OFR2 gives Sr2Ca2Mg2P2BiSb in No. 8 an electron effective mass m* of 0.33 mₑ.

DFT (PBEsol) predicts that Mg3Sb2O8 in No. 166 has a lowest zone-center optical phonon frequency (negative if imaginary) of 115.0 1/cm, a mean electronic dielectric constant ε∞ of 3.865, a n_avg (long-wavelength limit, mean over directions) of 1.966 and an optical birefringence (extraordinary minus ordinary) of 0.091.

PET-OMat-S (machine-learned potential) predicts that Sc4GaPS2 in No. 10 has a bulk modulus B0 of 87 GPa.

DFT (PBEsol) predicts that ScZrTaO6 in P42nm (+1.2% biaxial strain in the (001) plane) has an elastic strain energy of 3.735 meV per atom and a mean biaxial stress (tension positive) of 4.069 GPa.